Calculated properties

Cs6OTe2 (Fm-3m) by the learned potential PET-MAD -> energy of the lowest-lying other structure found minus that of the crystal (machine-learning interatomic potential at its own optimised geometries) 18 meV per atom
IrOs5Zr2B (I4mm) by the learned potential PET-MAD -> energy of the lowest-lying other structure found minus that of the crystal (machine-learning interatomic potential at its own optimised geometries) 1 meV per atom
ThSe2 (Pnma) by the learned potential PET-MAD -> energy of the lowest-lying other structure found minus that of the crystal (machine-learning interatomic potential at its own optimised geometries) 57 meV per atom